First-principles data

Formula & Symmetry & System & Method & Remark & Result \\
\hline
Li$_{3}$Ni$_{4}$NbO$_{8}$ & C2/m, #12 & AFM stacking of FM (010) layers & DFT-PBE & - & density of states within about 0.4 eV of the Fermi energy 0.294 states/eV per atom; highest spin magnetic moment among all atomic sites 1.517 Bohr magnetons; energy with respect to the ferromagnetically initialized state 14.39 meV per Ni atom \\
cubic perovskite YAlO3 & Pm-3m & - & PBE0@PBE & - & computed minimum vertical band gap 6.053 eV \\
FePtPdNi & Pmmm & -3% biaxial strain in the (010) plane & DFT-PBE & - & magnetic moment 1.15 μB per atom \\
Na4Cl3Br & I4/mmm & +0.75% biaxial strain in the (100) plane & DFT-PBE & - & strain energy E$_{s}$ 0.189 meV atom⁻¹; mean in-plane stress (negative in compression) 0.370 GPa \\
In$_{2}$GaN$_{3}$ & P3m1, #156 & - & SevenNet-l3i5 (machine-learned potential) & - & formation energy per atom -0.07 eV per atom \\
Lu$_{2}$FeCoC$_{2}$ & Pmmm, #47 & biaxial ε$_{∥}$ = +2.4%, (100) plane & DFT-r2SCAN & doubtful: the average over energy may be far from the value at the Fermi level itself, and can even change the other way & density of states within about 0.2 eV of the Fermi energy 0.360 states/eV per atom \\
HfNbN$_{2}$ & P4/mmm, #123 & - & PET-OMat-S (machine-learned potential) & - & formation energy per atom -1.37 eV per atom \\
ordered CdSe$_{0.25}$Te$_{0.75}$ & Pmm2, #25 & - & DFT-r2SCAN & - & hole effective mass m$_{h}$* harmonically averaged over directions 0.219 mₑ \\